{"compound": "SbP", "space_group": "P-3m1", "method": "HSE06+D3(BJ)", "calculated electronic band gap [eV]": 0.00}
{"compound": "RbLiTlSb", "space_group": "R3m", "method": "AM05", "conduction-band effective mass [m_e]": 0.27}
{"compound": "AgLi2LaP2", "space_group": "P-3m1, No. 164", "method": "r2SCAN+SOC", "cell volume per atom [Å³ per atom]": 18.2}
{"compound": "Fe2P-type Pd2Ge", "method": "HISS", "calculated electronic band gap [eV]": 0.00}
{"compound": "MgTiCu4In2", "space_group": "P4/mmm, No. 123", "method": "SCAN", "DOS within ~0.2 eV of EF [states/eV per atom]": 0.315}
{"compound": "Li2CrOCl5", "space_group": "Cm, No. 8", "method": "DFT (PBEsol)", "remark": "without LO-TO splitting", "highest-frequency Γ mode without LO–TO splitting [1/cm]": 1079}
{"compound": "TlMgScCl6", "space_group": "P312, No. 149", "method": "PET-OMat-S (machine-learned potential)", "remark": "without LO-TO splitting", "highest-frequency Γ mode without LO–TO splitting [1/cm]": 320}
{"compound": "ordered Mg0.2Cd0.4Zn0.4S", "space_group": "Imm2, No. 44", "method": "HSE06 hybrid DFT", "lowest optical phonon frequency at Γ (imaginary shown as negative) [1/cm]": 46.96}
{"compound": "Cs2RbAsF6", "space_group": "Fm-3m", "method": "DFT (PBEsol)", "lowest optical phonon frequency at Γ (imaginary shown as negative) [1/cm]": -55.11, "mean electronic dielectric constant ε∞": 2.511, "zero-frequency electronic refractive index (directional average)": 1.585, "birefringence Δn (ne − no)": 0.000}
{"compound": "L21 TiRu2Ge", "system": "under +5.4% shear between [110] and [001]", "method": "PET-MAD-S 1.6 (machine-learned potential)", "remark": "without LO-TO splitting", "highest-frequency Γ mode without LO–TO splitting [1/cm]": 245}
{"compound": "Ca4PCl5", "space_group": "C2/m, No. 12", "system": "[100] axis strained uniaxially by +2%", "method": "r2SCAN meta-GGA", "static relative permittivity": 7.2}
{"compound": "Ba2ZnAl", "space_group": "R3m, No. 160", "method": "HSE06 hybrid DFT", "E_f [eV atom⁻¹]": -0.18}
{"compound": "NiAuSn4", "space_group": "P4/mmm", "method": "HSE06 hybrid DFT", "E_f [eV atom⁻¹]": -0.09}
{"compound": "CsPtH2", "space_group": "Cmcm, No. 63", "system": "cell parameters taken from FrPtH2", "method": "DFT (PBEsol)", "remark": "doubtful: the k-mesh, or the interpolation on it, may be too coarse", "DOS within ~0.2 eV of EF [states/eV per atom]": 0.160}
{"compound": "Cu2GaAlO4", "space_group": "Pnnm", "method": "r2SCAN meta-GGA", "remark": "doubtful: two programs disagree under PBEsol", "direction-averaged hole mass mh (harmonic mean) [m_e]": 4.216}
{"compound": "LaHgO6I", "space_group": "P312, No. 149", "method": "MACE-MPA-0 (machine-learned potential)", "elastic tensor component C44 [GPa]": 34.26, "Poisson's ratio from the Hill-averaged bulk and shear moduli": 0.377, "isotropic aggregate VP [km s⁻¹]": 4.384, "transverse elastic wave velocity in the polycrystal [km s⁻¹]": 1.946, "Debye temperature derived from elastic moduli [K]": 263.2}
{"compound": "Cs2Cd2F4BrCl", "space_group": "I4mm, No. 107", "method": "r2SCAN meta-GGA", "conduction-band effective mass [m_e]": 0.45}
{"compound": "PtAg5", "space_group": "P-6m2", "method": "PET-OMat-S (machine-learned potential)", "elastic tensor component C44 [GPa]": 26.23, "Poisson's ratio from the Hill-averaged bulk and shear moduli": 0.351, "isotropic aggregate VP [km s⁻¹]": 3.624, "transverse elastic wave velocity in the polycrystal [km s⁻¹]": 1.734, "Debye temperature derived from elastic moduli [K]": 224.7}
{"compound": "ordered W0.25Mo0.75S2", "space_group": "P-6m2, No. 187", "method": "GFN1-xTB (tight binding)", "remark": "doubtful: it relaxed to a cell whose proportions differ from the given one's by over 8%; without LO-TO splitting", "highest-frequency Γ mode without LO–TO splitting [1/cm]": 444}
{"compound": "Li2TeF6", "space_group": "P-31m, No. 162", "method": "DFT (PBEsol)", "lowest optical phonon frequency at Γ (imaginary shown as negative) [1/cm]": 60.06, "mean electronic dielectric constant ε∞": 2.741, "zero-frequency electronic refractive index (directional average)": 1.656, "birefringence Δn (ne − no)": 0.004}
{"compound": "nickel digermanide", "space_group": "Fm-3m, No. 225", "method": "HSE06 hybrid DFT", "cell volume per atom [Å³ per atom]": 15.3}
{"compound": "Sr2Y2CuAgSe6", "space_group": "Amm2, No. 38", "method": "DFT (PBEsol)", "calculated Eg^dir [eV]": 1.312}
{"compound": "TiRuAu2", "space_group": "P4/mmm, No. 123", "method": "DFT (PBEsol)", "resistivity–mean free path product in the basal plane [10⁻¹⁶ Ω m²]": 53.45, "ρ0λ along c [10⁻¹⁶ Ω m²]": 30.99}
{"compound": "ordered In0.2Al0.8P", "space_group": "R3m, No. 160", "system": "external pressure of 3 GPa", "method": "PET-OMAD-S (machine-learned potential)", "remark": "without LO-TO splitting", "highest-frequency Γ mode without LO–TO splitting [1/cm]": 480}